bare Ir(111), band of the skeletal bend at C bonded to Co, Ir and O (mixed with the Ir-C stretch of C bonded to Co, Ir and O; skeletal bend at Co bonded to six C and three Ir; the highest in wavenumber of 3 such; one mode per cell) at the reacting site after the step CoCp(CO)2 → Co(C5H5)(CO)* + CO*, 1.0 nm² cell; r2SCAN+rVV10 (remark: such values missed their lab check in r2SCAN+rVV10; the product may have lower forms); harmonic wavenumber: 524 cm-1